Computed values

We ran a mean-field microkinetic model on rev-vdW-DF2 (worse than guessing on published processes) on thermal ALD of Ir on Ir(211) from Ir(CH2CHCH2)3, then N2H4 (doses: 10 Pa for 2 s then 100 Pa for 10 s, with 5 s purges) (remark: this model missed its lab check; every site acts as a step edge in the model; the precursor already loosens a ligand as it lands; the model has no sink for the precursor's carbon, so any that stays limits growth; by-products leave only because the model's crowding weakens their binding; unlimited, CVD-like growth from an endless supply of gas, with solid C favoured; may be a numerical spike) and found that its net Ir growth per cycle (100 °C) is 55 atoms/nm².